First-principles data

| Crystal | Space group | Functional | Result |
|---|---|---|---|
| NaLa2OsO6 | P21/c | r²SCAN | magnitude of the Os spin magnetic moment with spin-orbit coupling 1.32 μB |
| ScRu3B4 | Cmcm | r²SCAN | volume 10.5 Å³/atom |
| PaSiB | No. 187 | r²SCAN | Fermi-level DOS projected onto Pa 6d orbitals (per eV per Pa atom) 0.20; Fermi-level DOS projected onto Pa 5f orbitals (per eV per Pa atom) 0.90; Fermi-level DOS projected onto Si 3p orbitals (per eV per Si atom) 0.045; Fermi-level DOS projected onto B 2p orbitals (per eV per B atom) 0.075 |
| Rb3PaU2Se6 | C2/m | r2SCAN+rVV10 | nearest-neighbour bond length d(Pa–Se) 2.92 angstrom; nearest-neighbour bond length d(U–Se) 2.96 angstrom; nearest-neighbour bond length d(Rb–Se) 3.39 angstrom |
| VNi2P2 | No. 164 | r²SCAN | maximum local spin magnetic moment μ_spin within a sphere 1.18 μB |
| C10H10Br2Cl6N2Sn | No. 14 | r2SCAN+rVV10 | mean Bader basin volume V_Bader of N 12.6 Å3; mean Bader basin volume V_Bader of H 5.1 Å3; mean Bader basin volume V_Bader of Sn 12.4 Å3; mean Bader basin volume V_Bader of C 10.8 Å3; mean Bader basin volume V_Bader of Br 35.4 Å3; mean Bader basin volume V_Bader of Cl 32.0 Å3 |
| LiGa(NH2)4 | P21 | r2SCAN+rVV10 | G 7.8 GPa; Young's modulus (Y) 20.2 GPa; Poisson's ratio ν 0.29; density 1.97 g/cm^3; bulk modulus B 15.9 GPa; A_U 3.4 |
| Rb2MnBr6 | No. 225 | r2SCAN+U+rVV10 | m*_DOS (electrons) 4.3 m0; effective density of states in the conduction band at 300 K 2.3e+20 cm^-3; energy offset of the next same-spin conduction band 0.32 eV; hole effective mass m_p* 1.4 m0; hole DOS effective mass 5.4 m0; effective density of states in the valence band at 300 K 3.2e+20 cm^-3 |
| CoInTeO6 | No. 149 | r2SCAN+U | compression modulus 185 GPa |
| Fe3Pt | No. 47 | r²SCAN | calculated band gap 0.00 eV |
| K3TaCl2F6 | No. 164 | r²SCAN | electron effective mass along [001] 5.1 m0 |
| Tl2PuTa3O12 | No. 166 | r2SCAN+U | Tl-site V_zz 2.87 ×10²¹ V/m²; asymmetry parameter of the electric field gradient at Tl 0.00; Ta-site V_zz 29.1 ×10²¹ V/m²; asymmetry parameter of the electric field gradient at Ta 0.10; modulus of the tantalum nuclear quadrupole coupling e²Qq/h 2234 MHz; position of the highest-frequency peak in the tantalum NQR spectrum 478 MHz |